DFT results

- Cd2 S3 Zn1 [P3m1, #156]: Stillinger-Weber (force field) V/N 23.0 Å3/atom
- Mo1 S2 Te2 W1 [P3m1, #156]: PBE+rVV10L V/N 21.3 Å3/atom
- Al1 B4 Ga1 N6 [Pm, #6], m/n superlattice, m = 1, n = 1: DFT (r2SCAN) V/N 7.5 Å3/atom
- AgPt [P3m1], 2 + 2 superlattice: EAM (force field) V/N 15.8 Å3/atom
- Al2 Bi1 Sb1 [P-4m2, #115]: MACE-MPA-0 (machine-learned potential) V/N 31.4 Å3/atom
- Al2 In2 N1 P1 Sb2 [P3m1, #156], m/n superlattice, m = 2, n = 2: DFT (PBEsol) V/N 24.4 Å3/atom
- Ge2 Ni1 Pd1 Pt2 Si2 [Pm, #6], m/n superlattice, m = 2, n = 2: DFT (PBEsol) V/N 14.7 Å3/atom
- As1 Cd2 Eu1 Sb1 [P-3m1, #164], m/n superlattice, m = 2, n = 2: DFT (PBE) V/N 27.9 Å3/atom